First-principles data

[rev-vdW-DF2] the reaction SiIOCH3* → CH3O* + SiI* on Si-terminated HfSi(210) (axes b < c < a) (remark: not checked against measurements): reaction energy with each species adsorbed separately = 0.06 eV
[rev-vdW-DF2] decomposition of COH* into CO* and H* over Si/Ti-terminated TiSi₂(131) in the C54 phase (lattice constants ordered a < b < c) (remark: not checked against measurements): reaction energy with each species adsorbed separately = -0.87 eV